DFT results

1. AuCu2VSe4 (P-42m): PET-OMAD-S (machine-learned potential) volume 23 Å³/atom
2. AgCuIn2Te4 (I-42m): r2SCAN (remark: without LO-TO splitting) highest zone-center phonon frequency 175 cm-1
3. CaMgSi2Al (I-4m2): MACE-MPA-0 (machine-learned potential) volume 20 Å³/atom
4. SnGeO4 (Cmmm), +1.5% biaxial strain in the (001) plane: AM05 energy relative to the unstrained cell 4.310 meV/atom, mean in-plane stress, positive in tension 3.987 GPa
5. LaInS2 (R-3m): r2SCAN bulk modulus 42 GPa
6. Heusler Co2MnSb, under 1.5 GPa pressure: HSE06 net magnetic moment 1.5 μB/atom
7. In7P2As2Sb3 (R3m), +1.2% [0001] uniaxial strain: PBEsol volume 30 Å³/atom
8. V4FeW3 (Im-3m): PET-OMat-S (machine-learned potential) bulk modulus 229 GPa
9. Cu2GaAlO4 (P-3m1): PET-OMAD-S (machine-learned potential) (remark: without LO-TO splitting) highest zone-center phonon frequency 769 cm-1
10. CdSnS2 (C2/m), -2.4% (001) biaxial strain: HSE06 calculated smallest direct gap 1.222 eV
11. NbNiCuAl (P63mc), keeping the ZrNiCuAl lattice: r2SCAN mean distance to the nearest neighbour 2.538 Å, mean distance from the Nb site to its 14 nearest neighbours 2.888 Å
12. NaIrF6 (R-3): CHGNet 0.3.0 (machine-learned potential) (remark: without LO-TO splitting) highest zone-center phonon frequency 593 cm-1
13. CsNaMg2Sb2 (P4mm): PET-OMat-S (machine-learned potential) bulk modulus 15 GPa
14. ZnMoN2 (P63/mmc): PBEsol shear modulus (Hill average) 114.3 GPa, Young's modulus (Hill average) 301.4 GPa, elastic constant C11 532.6 GPa, elastic constant C12 202.3 GPa, elastic constant C13 138.8 GPa
15. WPt (Pmma): HSE06 volume 15 Å³/atom
16. hexagonal gallium sesquisulfide, (0001)-plane biaxial strain: +2%, cell clamped out of plane: r2SCAN longest distance from Ga to its first shell of neighbours 2.355 Å